Calculations on KBaYMoO₆ (space group F4̄3m) with r2SCAN meta-GGA yield a calculated bandgap energy of 2.22 eV.
Calculations on TiBe₂Si₂ (titanium beryllium silicide) (space group I4/mmm) with GGA-PBEsol yield a calculated bandgap energy of 0.00 eV.
With r²SCAN+U, we obtain for K₃NiO₄ (potassium nickel oxide) (space group Fmm2) a calculated bandgap energy of 0.50 eV.
With r²SCAN+rVV10, we obtain for Hg₂In₄O₂SeS₄Cl₂ (space group P1) a calculated bandgap energy of 0.43 eV.
With r²SCANh, we obtain for BiInO3 (space group Pbam) (no spin) a calculated bandgap energy of 3.85 eV.
With HSE06 hybrid DFT, we obtain for SrBeAl(BO₃)₂F (space group R3) a calculated bandgap energy of 5.89 eV.
Calculations on Cs₂In₂O₃ (cesium indium oxide) (space group P2₁3) with DD-r²SCANH with spin-orbit coupling yield a calculated bandgap energy of 4.46 eV.
With r²SCAN+rVV10, we obtain for CdI2-type nickel(IV) oxide a calculated bandgap energy of 1.26 eV.
With HSE06 hybrid DFT, we obtain for KReN2 (space group P63/mmc) a calculated bandgap energy of 0.30 eV.
With r²SCAN+rVV10, we obtain for MoTeO2F6 (space group Cm) a calculated bandgap energy of 3.24 eV.
Calculations on DyAlO3 (space group Pnma) with HSE06 hybrid DFT (remark: 4f levels left out) yield a calculated bandgap energy of 7.45 eV.
With r2SCAN meta-GGA, we obtain for KNa₁₁Al₄F₂₄ (potassium sodium aluminum fluoride) (space group P1) a calculated bandgap energy of 7.90 eV.